DFT results

crystal	case	functional	remark	result
a-SbSe (atomic ratio Sb:Se = 44:56)	-	r2SCAN+rVV10	a learned potential made the glass; this method failed its lab check; its conductivities tend to be low	κ$_{AF}$ at 300 K 0.175 W m⁻¹ K⁻¹; thermal diffusivity coefficient at 300 K 0.134 mm²/s
a-Si–Sr–Al–O (19.7 at.% Si, 13.2 at.% Sr, 5.8 at.% Al and 61.3 at.% O)	-	r2SCAN+rVV10	a learned potential made the glass; this method failed its lab check; its conductivities tend to be low	κ$_{AF}$ at 300 K 0.666 W m⁻¹ K⁻¹; thermal diffusivity coefficient at 300 K 0.347 mm²/s
a-GeAsSbSe (atomic ratio Ge:As:Sb:Se = 28:26:15:31)	-	r2SCAN+rVV10	a learned potential made the glass	ρ 5.03 g/cc
a-Zr–Hf–Ba–O–N (20 at.% Zr, 14 at.% Hf, 3 at.% Ba, 47.3 at.% O and 15.8 at.% N)	-	r2SCAN+rVV10	a learned potential made the glass	site-averaged Ba Born charge 2.97 e; site-averaged Hf Born charge 4.79 e; site-averaged N Born charge -3.22 e; site-averaged O Born charge -2.63 e; site-averaged Zr Born charge 4.95 e
amorphous Zr57Ti26Hf12Nb5 oxide	-	r2SCAN with HSE06's shift	a learned potential made the glass	calculated Tauc gap 4.285 eV; refractive index at 633 nm 2.247
a-Sn–Zn–O (21.6 at.% Sn, 17.6 at.% Zn and 60.8 at.% O)	-	r2SCAN+rVV10	a learned potential made the glass; this method failed its lab check; its conductivities tend to be low	κ$_{AF}$ at 300 K 0.821 W m⁻¹ K⁻¹; thermal diffusivity coefficient at 300 K 0.315 mm²/s
a-Ta–Y–Hf–O (18.7 at.% Ta, 11.9 at.% Y, 1.6 at.% Hf and 67.8 at.% O)	-	r2SCAN+rVV10	a learned potential made the glass; this method failed its lab check; its conductivities tend to be low	thermal conductivity (Allen-Feldman, 100 K) 0.399 W m⁻¹ K⁻¹; thermal conductivity (Allen-Feldman, 150 K) 0.536 W m⁻¹ K⁻¹; thermal conductivity (Allen-Feldman, 200 K) 0.635 W m⁻¹ K⁻¹; thermal conductivity (Allen-Feldman, 250 K) 0.706 W m⁻¹ K⁻¹; thermal conductivity (Allen-Feldman, 400 K) 0.822 W m⁻¹ K⁻¹; thermal conductivity (Allen-Feldman, 500 K) 0.859 W m⁻¹ K⁻¹
a-Al$_2$O$_3$	Zn$_\text{Al}$, mean of the individual site values	hybrid DFT (HSE06)	this method missed its lab check; a learned potential made the glass; only 2 of 6 sites gave a value	vertical CTL (-1 → 0) vs. VBM 0.06 eV; unrelaxed charge transition level, energy below E$_{CBM}$, -1 → 0 in the -1 geometry 5.35 eV
a-La$_2$O$_3$	Ag$_\text{i}$, mean of the individual site values	hybrid DFT (HSE06)	this method missed its lab check; a learned potential made the glass; only 2 of 5 sites gave a value	vertical CTL (+1 → +2) vs. VBM -0.09 eV; unrelaxed charge transition level, energy below E$_{CBM}$, +1 → +2 in the +1 geometry 4.83 eV; vertical CTL (+1 → 0) vs. VBM 4.43 eV; unrelaxed charge transition level, energy below E$_{CBM}$, +1 → 0 in the +1 geometry 0.28 eV
a-GeAsTe (atomic ratio Ge:As:Te = 34:5:61)	-	hybrid DFT (HSE06)	a learned potential made the glass	calculated band gap excluding tail states 1.211 eV
a-SiSe (atomic ratio Si:Se = 24:76)	-	r2SCAN+rVV10	a learned potential made the glass	site-averaged Se Born charge -0.70 e; site-averaged Si Born charge 2.23 e
a-Zr–Si–Hf–O–N (21.8 at.% Zr, 7.6 at.% Si, 5.2 at.% Hf, 58.3 at.% O and 7.2 at.% N)	-	r2SCAN+rVV10	a learned potential made the glass	ρ 5.458 g/cc; E 119.794 GPa; average cation coordination 5.751; mean bond length 2.062 angstrom; energy of formation -3.263 eV/atom